DFT results

At the r²SCAN level, a (100) film of Rh2InSn (about 9 Å thick ({110} on the underlying cubic axes), with Mg for the outermost In) shows a work function Φ of 4.39 eV.
According to PBEsol, a slab model of the (110) surface of ZnIrMnTi (ca. 8 Å thick, outermost titanium exchanged for zirconium) has a work function Φ of 4.36 eV.
At the mBEEF level, GaSr2SbP(100) (P2_1/m) (slab thickness = 20.9 Å) (remark: doubtful: the cells may differ in a second way, such as a distortion that only some of them made, so their differences needn't come from the stated change) shows a work function Φ of 3.22 eV.
At the MS-PBEl level, a slab model of the (010) surface of InPt5 (~8 Å slab cut parallel to the {110} planes of the cubic parent structure) shows a work function Φ of 5.13 eV.